Ta_Ni defect at a site 5.2 Å under the (100) surface of ferromagnetically ordered Ni by rev-vdW-DF2 -> h_Ta above the clean-surface top atomic plane -5.14 Å, deviation of the tantalum atom from the regular lattice position 0.06 Å, nearest Ta–Ni separation 2.49 Å, Ta Bader charge 1.22 e, change in slab magnetic moment Δμ -4.4 μB, maximum relaxation distance of any host atom 0.14 Å